Calculated properties

compound  symmetry  system  theory  remark  log10 of the argon solubility (atoms per host atom) at 100 °C  log10 of the argon solubility (atoms per host atom) at 400 °C  log10 of the argon solubility (atoms per host atom) at 800 °C
Ni2Al3  P-3m1  interstitial Ar, under 1 bar of Ar, if no compound forms  PBEsol on rescaled r²SCAN geometries  not checked against measurements  -90.9  -53.3  -35.9
tetragonal intermetallic Ru2Al3  I4/mmm  argon interstitial defect, p(Ar) = 1 bar, compound formation neglected  r2SCAN meta-GGA  not checked against measurements; the small cell strains the interstitial, raising its energy  -157.8  -90.8  -59.6
cubic tungsten mononitride  Pm-3m  argon interstitial defect, Ar on the N site with that N pushed off-site, p(Ar) = 1 bar, provided no compound forms  RPBE on rescaled r²SCAN geometries  not checked against measurements; the lowest interstitial has a host atom off its site, which may take a high barrier to reach; in the undisturbed crystal it would dissolve less, bind to vacancies much more strongly and perhaps move faster; the small cell strains the interstitial, raising its energy  -136.7  -78.5  -51.5
cubic zirconium nitride  Fm-3m  argon interstitial defect, Ar on the N site with that N pushed off-site, p(Ar) = 1 bar, provided no compound forms  PBEsol on rescaled r²SCAN geometries  not checked against measurements; the small cell strains the interstitial, raising its energy  -174.7  -99.8  -65.0